First-principles data

Calculations on polar o-Hf0.5Zr0.5O2 with 6.25% of the cations replaced by Y and 1.56% of the O sites left vacant as compensation (clamped to the polar phase's (001) plane at +3% biaxial strain, in its own lowest orientation, one quasi-random Hf15Zr15Y2O63 cell) with LDA (remark: not checked against measurements) yield an energy relative to the polar Pca21 film of -23.3 meV per formula unit.
With RPBE + Boltzmann transport, we obtain for MnP-type PdSi (Pnma) (remark: the same calculation in r2SCAN missed its lab check) a phonon-limited resistivity at 373 K (along a) of 17.8 μΩ cm, a phonon-limited resistivity at 373 K (along b) of 25.0 μΩ cm, a phonon-limited resistivity at 373 K (along c) of 24.3 μΩ cm and a phonon-limited resistivity at 373 K (averaged over directions) of 21.9 μΩ cm.